r²SCAN gives an O atom (bonded to 1 In and 2 Ga; 2.11 Å from the defect) at interstitial H (charge +1; as a hydroxyl; nearest metals In at 2.6 Å, In at 2.6 Å, Zn at 2.8 Å, Ga at 3.0 Å and Ga at 3.0 Å) in amorphous InGaZnO4 with a low mass density of 5.53 g cm⁻³ (remark: such values missed their lab check; a learned potential made the glass) a ¹⁷O quadrupole coupling constant (C_Q) of 4.37 MHz and an electric-field-gradient (EFG) asymmetry η of 0.09.